At the r2SCAN+SOC level, the (11-20) surface of Sc4GaAlN2 (P-6m2) (6.4 Å film) (remark: doubtful) shows a DOS near EF (about ±0.2 eV) of 0.680 states/eV per atom.
At the DFT (r2SCAN) level, a neutral Nb-on-Ru antisite in Nb6RuIn (Pm-3) (32-atom cell) shows a DOS near EF (about ±0.4 eV) of 0.704 states/eV per atom.